| Compound | Space group | Case | Method | Remark | Result |
|---|---|---|---|---|---|
| Be2Cd2STe3 | P3m1 | - | DFT-PBEsol | doubtful: the cell is unstable against strain in DFT | elastic constant C11 45.24 GPa; elastic constant C12 57.04 GPa; elastic constant C13 33.47 GPa; elastic constant C33 120.7 GPa; elastic constant C44 13.85 GPa |
| GaIn3P3As | Amm2 | +3% biaxial strain in the (001) plane, other dimensions held | GLLB-SC | - | calculated lowest direct bandgap 0.576 eV |
| LaCsO2 | P63/mmc | - | DFT (r2SCAN) | - | lowest ω_opt(Γ) (< 0 if imaginary) 38.77 1/cm |
| AuAgNa2F4 | Pm | - | DFT-PBEsol | - | volume 13.8 A^3/atom |
| Li2N3Br | P4/mbm | - | DFT-PBEsol | - | calculated energy band gap 3.28 eV |
| Ga3AlGeAs2Se | Cm | - | hybrid DFT (HSE06) | - | highest zone-center phonon frequency of the computed cell 375.9 1/cm; excess enthalpy over a mechanical mixture of I-42m Ga4GeAs2Se and I-42m Al4GeAs2Se 0.287 meV/atom |
| Sn2Ag4Se3STe2 | P1 | - | hybrid DFT (HSE06) | - | formation energy -0.28 eV atom⁻¹ |
| Cd3LiCsO4 | Cm | - | DFT (r2SCAN) | without LO-TO splitting | ω_max(Γ) 513 1/cm |
| AgAsSnS4 | Imma | - | PET-OMAD-S (machine-learned potential) | - | G_Hill 19.72 GPa; polycrystalline Young's modulus (Hill) 53.95 GPa; VRH Poisson's ratio 0.368; longitudinal sound velocity v_l (polycrystalline) 4.472 km/s; transverse elastic wave velocity in the polycrystal 2.044 km/s; Θ_D (elastic) 246.3 K |
| RuRhTa2 | P4/mmm | - | DFT (r2SCAN) | doubtful | average electron speed at the Fermi level 3.709 10⁵ m/s |
| AlInS3 | R3c | - | PET-OMAD-S (machine-learned potential) | - | volume 19.3 A^3/atom |
| Zn3Cu2Y | P6/mmm | - | HISS | - | volume 16.1 A^3/atom |